DFT results

HSE06 hybrid DFT predicts that ordered Mg₀.₂₅Cd₀.₇₅Se (P-43m) has a calculated electronic band gap of 1.98 eV.

HSE06 hybrid DFT gives Ti₁₂Cu₃Ni (I4/mmm) (remark: doubtful: it includes the strain energy of another functional's geometry) a ΔE_mix vs. P4/mmm Ti₃Cu and P4/mmm Ti₃Ni of 6.121 meV atom⁻¹.

HSE12s predicts that a neutral Sc vacancy in ScPtAg (P4/nmm) (24-atom cell) has a DOS near EF (about ±0.4 eV) of 0.395 states/eV per atom.

vdW-DF2 predicts that RhPt₂Ge₄ (C2/m) has a DOS near EF (about ±0.2 eV) of 0.262 states/eV per atom.

GGA-PBEsol predicts that Y_Tb in TbCoC (P4₂/mmc) (25% Y) has a DOS near EF (about ±0.4 eV) of 2.226 states/eV per atom, a near-EF spin polarization of -79.76 %, a net spin magnetic moment per cell of 19.85 Bohr magnetons and a highest spin magnetic moment among all atomic sites of 5.957 Bohr magnetons.

HSE06 hybrid DFT gives ordered In₀.₇₅Al₀.₂₅P₀.₅As₀.₅ (Amm2) a calculated width of the largest electronic gap close to EF of 1.299 eV and a calculated HOMO-LUMO energy gap ΔEHL of 1.299 eV.

PET-OMat-S (machine-learned potential) predicts that WMo₄Si₃ (I4/mcm) has a formation energy of -0.36 eV/atom.

In experiments on undoped MoSe2 (2H, P63/mmc), the band gap is 1.1 eV (bulk, indirect). HSE06+D3(BJ) predicts that vanadium replacing Mo in 2H-molybdenum diselenide (25% V) (remark: doubtful) has a calculated width of the largest electronic gap close to EF of 0.376 eV.

GGA-PBEsol predicts that VRuMo2O10 (P4) has a DOS near EF (about ±0.4 eV) of 0.229 states/eV per atom, a near-EF spin polarization of 43.84 % and a highest spin magnetic moment among all atomic sites of 0.436 Bohr magnetons.

LAK predicts that Al₄Zr₂C₅ (R-3m) has a DOS near EF (about ±0.4 eV) of 0.145 states/eV per atom.

MACE-MPA-0 (machine-learned potential) gives MnPd₂Ga (I4/mmm) an incompressibility of 143 GPa.

HSE03 predicts that IrCoCuAl (F-43m) has a magnetic moment per atom of 0.43 μB/atom.

r2SCAN meta-GGA gives C_N (site 5 of 7) in Hf₃Zr₃TiN₇ (I4mm) (7.14% C) a DOS near EF (about ±0.4 eV) of 0.327 states/eV per atom.

HSE06 hybrid DFT predicts that a (010) slab of ZrTaC₂ (Pmmn) (9.1 Å film) has a DOS near EF (about ±0.2 eV) of 0.163 states/eV per atom.

HSE06 hybrid DFT predicts that neutral V_Rb in Rb₂KPdF₆ (I4/m) (30-atom cell, from the pure elements) (remark: doubtful: it includes the strain energy of another functional's geometry) has an E_form of 3.36 eV.

HSEsol predicts that a (001) slab of TaPd₂ (I4/mmm) (4.2 Å film) has an electron work function of 5.08 eV.

r2SCAN meta-GGA gives Sb_As (next to 4 Ga) in InGa₂As₃ (P31m) (1 in 18) a lattice parameter a of 7.130 Å, a c lattice constant of 6.786 Å, an avg. dopant–NN distance (4 neighbors) of 2.630 Å and a relative variation of the volume per atom of 1.322 %.

DFT-LDA predicts that the (001) surface of Ba2PN3 (P-1) (18.8 Å film) (remark: doubtful: it includes the strain energy of another functional's geometry) has an E_surf of 1.09 J m-2.

r2SCAN meta-GGA gives a (110) film of Ba₂AuP (about 8 Å thick (on the ordered crystal's own axes), with Sb for the outermost P) a calculated Eg^dir of 0.227 eV.

HSE06 hybrid DFT predicts that a neutral Ag vacancy (5-fold site) in Ba2MgAg3Sn4 (P-4m2) (30-atom cell, from the pure elements) (remark: doubtful: it includes the strain energy of another functional's geometry) has an E_form of 0.92 eV.

GGA-PBEsol gives a (100) slab of Nb₂Al₃ (C2/m) (3.5 Å film) a DOS near EF (about ±0.2 eV) of 0.674 states/eV per atom.

LAK predicts that Hf3ZrIr4Sb4 (P-42m) has a DOS near EF (about ±0.4 eV) of 0.199 states/eV per atom.

r2SCAN meta-GGA gives Ba₈Pt₃Pd₂ (C2/m) a shortest interatomic distance d_min of 3.053 Å.

r2SCAN meta-GGA gives the (11-20) surface of BaZrPd2Sb2 (P-3m1) (4.6 Å film) an E_vac − E_VBM of 4.10 eV.

GGA-PBEsol predicts that Si substituting for Ga in Ti2GaC MAX phase (P63/mmc) (1 in 8) has a DOS near EF (about ±0.4 eV) of 0.361 states/eV per atom.

HSE06 hybrid DFT gives a neutral N interstitial in La2Zn4InGa3 (P-4m2) (30-atom cell) a DOS near EF (about ±0.4 eV) of 0.248 states/eV per atom.

vdW-DF-cx gives Zr_Nb (site 2 of 5) in TiNb₅Al₂C₄ (P3m1) (1 in 20) a DOS near EF (about ±0.4 eV) of 0.336 states/eV per atom.

GGA-PBEsol gives Au_Cu (site 3 of 5) in RuCo₄Cu₉ (P-6m2) (11.1% Au) a lattice parameter a of 2.555 Å, a c lattice constant of 29.38 Å, an avg. dopant–NN distance (12 neighbors) of 2.704 Å and a relative variation of the volume per atom of 4.921 %.

DFT-LDA predicts that neutral S_Se in a sheet of SnSSe (24-atom cell) has a calculated width of the largest electronic gap close to EF of 1.074 eV and a calculated HOMO-LUMO energy gap ΔEHL of 1.074 eV.

r2SCAN meta-GGA predicts that Hg_In in In₂S₂Se (C2/c) (1 in 12) (remark: doubtful: the cells may differ in a second way, such as a distortion that only some of them made, so their differences needn't come from the stated change) has an avg. dopant–NN distance (6 neighbors) of 2.979 Å.

PET-OMat-S (machine-learned potential) predicts that Ru₂CoNiAl₄ (Cmmm) has a ΔE_mix vs. P4/mmm RuCoAl₂ and P4/mmm RuNiAl₂ of -8.933 meV atom⁻¹.

r2SCAN meta-GGA gives Ag₃Te (Pm-3m) a DOS near EF (about ±0.2 eV) of 0.205 states/eV per atom and an average Fermi velocity of 10.59 10⁵ m/s.